Computed values

r²SCAN run on TiTa3N6 (titanium tantalum nitride) (P21/m, #11) finished: K0 = 277 GPa
HSE06 run on ordered Ba0.5Sr0.5ZrO3 (P4/mmm, #123) finished: min[E_CB2(k) − E_CB1(k)] for k near the CBM (HSE06, up to 5 eV) = 0.00 eV
r2SCAN+rVV10 run on Cs2Mo4O13 (cesium molybdenum oxide) (P-1, #2) finished: total magnetic moment per atom = 0.00 μB/atom
r²SCAN run on Ca2Hg7 intermetallic (P-3m1, #164) finished: K0 = 41 GPa
r²SCAN run on MnNb2Te6 (C2/m) finished: mean atomic volume = 27.9 Å3/atom
HSE06 run on PrLuSe3 (praseodymium lutetium selenide) (Pnma, #62) (remark: 4f levels left out) finished: calculated smallest valence-to-conduction band separation at the same k-point = 2.88 eV
the study of a defect (r2SCAN, against HSE06's band edges, with one trapped carrier's self-interaction removed) run on InAl3P4 (P-43m), Cu on Al's site finished: defect formation energy at mid-gap under the most favorable growth conditions = 1.37 eV
r²SCAN run on Sc8As4Se3 (001) (C2/m, #12) finished: E_surf = 0.65 J m⁻²
r2SCAN+rVV10 run on MgPd6Sn intermetallic (P4/mmm, #123) finished: mean atomic volume = 15.4 Å3/atom
r²SCAN run on CaAl2Si2-type Mg2BaAs2 finished: mean atomic volume = 27.2 Å3/atom
r²SCAN run on HfZn2Al (P4/mmm) finished: K0 = 115 GPa
RPBE run on ZnZr6N4 (zinc zirconium nitride) (Cmcm, #63), (130) slab finished: E_ads(O) from RPBE = -2.687 eV
r²SCAN run on Ti3ZnO (titanium zinc oxide) (Cmcm, #63) finished: total magnetic moment per atom = 0.00 μB/atom
r²SCAN run on Y4AgSe3 (R-3m) finished: mean atomic volume = 24.6 Å3/atom
r²SCAN run on Y2Cu3Ga5 intermetallic (Ibam, #72) finished: K0 = 101 GPa
HSE06 run on TlBSe3 (Cc, #9) finished: calculated Eg = 1.66 eV